First-principles data

Compound	Space group	Functional	Double refraction at 589 nm (if that is longer than the direct-gap wavelength)	n at 589 nm (for ħω < direct E_g)
ScInOCl2	Cmcm	r²SCAN+rVV10 with independent particles and HSE06's gap, at 589 nm	0.112	2.20
Hg3Sb2OF6	C2	r²SCAN with independent particles and HSE06's gap, at 589 nm	0.715	2.06
Cs3TaSe4	Pnma	r²SCAN+rVV10 with independent particles and HSE06's gap, at 589 nm	0.018	2.21
P4S3	R3m	r²SCAN+rVV10 with independent particles and HSE06's gap, at 589 nm	0.282	2.55
Ca2P2Se6	P21/c	r²SCAN with independent particles and HSE06's gap, at 589 nm	0.094	2.67
Hg3(BO3)2	R-3c	r²SCAN with independent particles and HSE06's gap, at 589 nm	0.284	1.99
Hg6(PF6)Te4F3	R-3	r²SCAN with independent particles and HSE06's gap, at 589 nm	0.014	2.17
NaGa5Ti2O12	Pbam	r²SCAN with independent particles and HSE06's gap, at 589 nm	0.091	2.00
Sb4O5Br2	P21/c	r²SCAN with independent particles and HSE06's gap, at 589 nm	0.136	2.31
Cs2PtS2	Immm	r²SCAN+rVV10 with independent particles and HSE06's gap, at 589 nm	0.667	2.47
Na3Hg6Sn4F23	P1	r²SCAN with independent particles and HSE06's gap, at 589 nm	0.577	1.83